Calculated properties

Within HSE06 on r2SCAN geometries, an In atom (neighbours O at 2.08, 2.12, 2.12, 2.18 and 2.22 Å; nearest metal In at 3.21 Å; 4.5 Å from the defect) at an O vacancy (charge +1; the missing O was bonded to 3 In; nearest metals In at 2.1 Å, In at 2.1 Å, In at 2.5 Å, Zn at 2.9 Å and In at 3.3 Å) in amorphous In-Ga-Zn oxide (In:Ga:Zn = 4:2:3) (remark: not checked against measurements; a learned potential made the glass; it may ionize in a larger cell; this method's Ga and In couplings were 30 to 70% too small in two measured radicals; the isotropic part lacks core polarization; this form is never the stable one in HSE06) is found to have an isotropic part of the ¹¹⁵In hyperfine tensor of 193 MHz, a ¹¹⁵In hyperfine coupling tensor principal component (smallest in magnitude) of 192 MHz, an A_mid(¹¹⁵In) (hyperfine principal value of intermediate magnitude) of 192 MHz and a largest-magnitude eigenvalue of the In-115 hyperfine matrix of 196 MHz. Within LC-ωPBE-D3(BJ)/SMD//B3LYP-D4, Ge–Si oxidation by H₂O₂(aq) in SiGe modeled as the GeH₃-SiH₃ cluster (stepwise oxidation mechanism, 3 additional explicit waters, etchant concentration 1 mol/L) (remark: this method missed its lab check; ωB97M-V's barriers for Ge and SiGe are far above those from measured etch rates) is found to have a Gibbs energy of activation at 25 °C taken as the largest increase from the reactants or any preceding minimum of 157.1 kJ/mol and a log10 k (Eyring, per bond, k in s⁻¹, 25 °C, 1 M etchant) of -14.7. Within HSE06, Au(Si) in beta-silicon nitride [#176] is found to have a 0–0 transition energy for hole capture starting from charge state -3 of 3.35 eV, an E_rel (h⁺ capture at q = -3) of 1.00 eV, an avg. phonon energy (h⁺ capture at q = -3) of 64 meV, a classical barrier height E_b for nonradiative h⁺ capture at q = -3 of 1.38 eV, a peak emission energy E_em for hole capture at charge -3 (if radiative) of 2.35 eV and an emission linewidth at 300 K for hole capture by the -3 charge state of 0.65 eV. The reaction AlCl3(TMEDA)* + 3 H* (on O) → Al vacancy holding 3 H + AlCl3(TMEDA)(g) (TMEDA = tetramethylethylenediamine) at a top Al atom (originally bonded to 3 O) on pristine amorphous Al₂O₃ surface (periodic surface cell, 1.11 nm² in area) was studied in ωB97M-V//r2SCAN+rVV10 (remark: not checked against measurements; a state may be metastable; one patch of a glass that a learned potential made), where its desorption energy (E_des) of the etch product equals 2.29 eV.